First-principles data

compound; symmetry; system; method; remark; result; measured
monoclinic SnK2S2; No. 14; -; r2SCAN+rVV10; -; energy of formation -1.09 eV/atom; -
rhombohedral Y2CS; No. 166; gap: HSE06, wavelength: 589, thickness: 500; r2SCAN with independent particles and HSE06's gap; -; "spread of the onset of absorption between polarisations 0.22 eV; absorption coefficient at 589 nm 23.56 per μm; limiting solar efficiency of a film 500 nm thick 9.7 %; electronic permittivity by independent particles 12.57"; -
monoclinic SnZnAg2TeS3; No. 8; -; a search for surface states (r2SCAN+rVV10); "may differ on a face or cut of like energy; a learned potential puts a cut that couldn't be used 0.09 J/m² lower; a narrow gap among heavy atoms, without spin-orbit coupling"; theoretical part of the gap that surface states fill 0.33 eV; -
(101)-oriented orthorhombic GaPtTm surface; No. 62; -; DFT-r2SCAN; on (101), next to Ga and Tm; "barrier to splitting gaseous N2 in r2SCAN 0.91 eV; barrier to splitting adsorbed N2 in r2SCAN 1.36 eV; transition-state energy for splitting N2 in r2SCAN 0.907 eV"; -
titanium dioxide(B); -; -; DFT-r2SCAN; -; "elongation of the equilibrium shape 1.38; flatness of the equilibrium shape 1.126; share of the equilibrium shape on its main form of face 36 %; mean surface energy of the equilibrium shape 0.78 J/m²; formation energy of a 5 nm particle -3.243 eV per atom; sphericity of the equilibrium shape 0.86"; TiO2 (rutile, P42/mnm): mean surface energy 2.2 J/m² (calorimetry)
rhombohedral InCdSbTe; No. 160; vacant Te site; r2SCAN+rVV10, against HSE06's band edges; -; "defect's donor level, below the conduction-band bottom 0.57 eV; defect's deepest level, from the nearer band edge 0.24 eV"; -
(110)-oriented AuBe5-type Ni5Zr surface; No. 216; -; DFT-r2SCAN; -; surface energy 2.38 J/m2; -
triclinic Ti8Ga7AsF48; No. 2; -; r2SCAN+U; the magnetic order is undecided; "largest atomic moment 0.72 μB; magnetisation 0.11 T; lead of parallel spins over the best other order 0.0 meV per magnetic atom"; -
rhombohedral V7RhAg8F48; No. 148; -; DFT-r2SCAN; -; "density 4.18 g/cm³; energy above competing phases 1 meV/atom; cohesive energy 4.05 eV/atom"; -
monoclinic ScBiCa2O6; No. 14; -; G0W0 with spin-orbit coupling; -; theoretical band gap 4.31 eV; -
orthorhombic BiSnNa2; No. 57; element: Bi; r2SCAN, with a core hole; -; "mean Bi 4f7/2 binding energy with a core hole 156.73 eV; range of the Bi 4f7/2 binding energies over the sites 0.00 eV"; -
Ho5Rh2O12; C2/m; -; DFT-r2SCAN; "4f moments left out; the magnetic order is undecided"; "largest atomic moment 0.70 μB; magnetisation 0.14 T; lead of parallel spins over the best other order 1 meV per magnetic atom"; -